First-principles data

## CaNi2P4 (Fddd), (100) surface, 5.1 Å film
r²SCAN results
average DOS within approximately ±0.2 eV of the Fermi level: 0.507 states/eV per atom

## LaAuO (R-3m), (11-20) surface plane, 6.1-Å-thick slab
r²SCAN results
IP: 3.63 eV

## Y3PtAl3Ge2 (P-62m), (10-10) surface, 18.0 Å film
r2SCAN+D3(BJ)+SOC results
work function: 2.90 eV

## HfPt2Si2 (I4/mmm), neutral hafnium vacancy, 25-atom cell, chemical potentials of the pure elements
GGA-PBEsol results
E_form: 2.08 eV

## Co4Ni, film, in (110) orientation,, ~8 Å thick ({210} of the parent cubic lattice)
GGA-PBEsol results
work function: 4.37 eV

## IrPt3Sb8 (R-3)
AM05 results
average DOS within approximately ±0.4 eV of the Fermi level: 0.392 states/eV per atom

## monoclinic AlNbO4, (110) surface plane, 7.2-Å-thick slab
GGA-PBEsol results
electron affinity (EA): 3.43 eV

## Y3ScO6 (R-3), substitutional titanium impurity at the yttrium site, 1 out of 12
HSE results
unit-cell edge length a: 9.366 Å
cell length c: 10.89 Å
average nearest-neighbor distance at the 6-coordinate dopant site: 2.153 Å
relative change in volume per atom: -1.703 %